Q: What does r²SCAN give for Co$_{2}$Mn$_{3}$(20-25) surface (space group R-3m, #166)?
A: The surface formation energy is 2.12 J/m^2.

Q: What does r²SCAN give for HgNaGe(10-1) surface (space group P2$_{1}$/c, #14)?
A: The surface formation energy is 0.40 J/m^2.

Q: What does r²SCAN give for MgSi$_{16}$O$_{32}$(100) surface (space group P2/m, #10)?
A: The surface formation energy is 0.53 J/m^2.

Q: What does r²SCAN give for the (110) surface of Mg16S15I (space group I-43m)?
A: The surface formation energy is 0.59 J/m^2.

Q: What does r2SCAN+rVV10 give for OsGd$_{2}$(011) surface (space group Pnma, #62)?
A: The surface formation energy is 1.26 J/m^2.

Task: estimate the r²SCAN result for the (114) surface of MgPd2Cu (space group I4/mmm).
Answer: surface formation energy 1.42 J/m^2

Q: What does r2SCAN+rVV10 give for InTi$_{2}$C MAX phase(20-21) surface?
A: The surface formation energy is 2.22 J/m^2.

Task: estimate the r2SCAN+rVV10 result for zinc-blende GaSb(331) surface (remark: may be polar).
Answer: surface formation energy 0.85 J/m^2

Q: What does r²SCAN give for the (010) surface of SrMgCu10 (space group Pmmm)?
A: The surface formation energy is 1.29 J/m^2.

Task: estimate the r²SCAN result for the (100) surface of Cu2ZnGeTe2S2 (space group P1).
Answer: surface formation energy 0.40 J/m^2

Task: estimate the r²SCAN result for the (010) surface of Ag2Te2O7 (space group Imma).
Answer: surface formation energy 0.91 J/m^2

Q: What does r²SCAN give for Bi$_{5}$PS$_{6}$(001) surface (space group C2/m, #12) (remark: perhaps lowered by a distortion)?
A: The surface formation energy is 0.35 J/m^2.

Task: estimate the r²SCAN result for Ga$_{2}$Mg$_{5}$Ba(130) surface (space group Immm, #71).
Answer: surface formation energy 0.79 J/m^2

Task: estimate the r²SCAN result for α-AlCuCl$_{4}$(101) surface.
Answer: surface formation energy 0.10 J/m^2

Q: What does r²SCAN give for the (111) surface of Hf2MoSi2 (space group P4/mbm)?
A: The surface formation energy is 2.38 J/m^2.

Q: What does r²SCAN give for Sn$_{3}$PtBa(112) surface (space group I4mm, #107)?
A: The surface formation energy is 0.65 J/m^2.